- TiNbGe4 (F222): r²SCAN density of states within about 0.2 eV of the Fermi level 0.314 states/eV per atom
- tantalum(IV) carbide, (001)-cut slab, about 11 Å thick, with Zr for the outermost Ta: GGA-PBEsol density of states within about 0.2 eV of the Fermi level 0.338 states/eV per atom